| formula | system | theory | remark | result |
|---|---|---|---|---|
| the reaction H2O* → OH* + H* on Ir(111) precovered with 1.9 (EtCp) per nm² | 1.61 nm² cell | r²SCAN+rVV10//rev-vdW-DF2 | the same calculation in rev-vdW-DF2 missed its lab check on clean surfaces' barriers | activation barrier from the adsorbed reactant 0.68 eV; reverse activation barrier from the separately adsorbed products 0.48 eV; energy of the transition state relative to the gas-phase reactant 0.11 eV |
| the reaction RhCl(CO)2* → Rh(CO)2* + Cl* on Rh(111) precovered with 11.9 Al per nm² | 1.01 nm² cell | rev-vdW-DF2 | this method missed its lab check on clean surfaces' barriers; a bond is so stretched that an adsorbate may be little more than its pieces; an adsorbed state may be short-lived; it may split as it lands; the search may have missed a lower arrangement of the layer | activation barrier from the adsorbed reactant 0.05 eV |